Computed values

According to rev-vdW-DF2, a 4-layer stack of H-MoTe2 in AbA BcB AbA BaB stacking (sites lettered from the bottom, anions in capitals) (remark: not checked against measurements) has a fixed lattice constant (a = a_monolayer) of 3.523 angstrom, an areal binding energy per interlayer interface of 23.21 meV/Å^2, a ΔV (top vacuum − bottom vacuum) of -0.3 mV and an out-of-plane dipole moment per unit area P_2D (positive upward) of -0.003 pC/m.

At the PBE0-D3(BJ) level, gaseous TaCl2(OiPr)3 shows a shortest Ta-Cl bond length (center to ligand) of 2.353 angstrom, a maximum Ta-Cl distance between the central atom and its ligands of 2.426 angstrom, a coordination bond length Ta-O, central atom to ligand of 1.849 angstrom, an intrinsic atomic orbital charge on the central Ta of 1.66 e and a Bader charge of the central Ta atom of 2.89 e.